Crystal & Symmetry & Case & Theory & Result \\
\hline
alpha-silver gallium oxide & - & +2% uniaxial deformation along [11$\bar{2}$0] & PBEsol & lowest Γ-point phonon frequency excluding acoustic modes (imaginary reported as negative) 84.59 cm-1 \\
Ag1 Al1 Hg2 Se4 & I$\bar{4}$2m & - & PET-OMAD-S (machine-learned potential) & lowest Γ-point phonon frequency excluding acoustic modes (imaginary reported as negative) 21.27 cm-1; directionally averaged lattice thermal conductivity κ$_{L}$ at room temperature 0.564 W m-1 K-1; κ$_{L}$ perpendicular to c at room temperature 0.599 W m-1 K-1; κ$_{ph}$ ∥ c at room temperature 0.494 W m-1 K-1; Tr(κ$_{L}$)/3 at room temperature with zero isotopic mass variance 0.564 W m-1 K-1 \\